Calculated properties

compound & system & method & remark & ¹⁷⁷Hf principal hyperfine coupling constant (smallest in magnitude) [MHz] & intermediate-magnitude principal value of the ¹⁷⁷Hf hyperfine tensor [MHz] & largest-magnitude principal value of the ¹⁷⁷Hf hyperfine tensor [MHz] \\
\hline
m-HfO2 & Sn–N defect pair (Sn_{Hf}–N_{i}), charge +2, spin 1/2, about C1 symmetry, nucleus: Hf with 7 O at 2.02 to 2.26 Å and 1 N at 2.94 Å, 2.94 Å from the atom with the most spin & DFT-HSE06 & the isotropic part lacks core polarization & 20.8 & 21.0 & 25.3 \\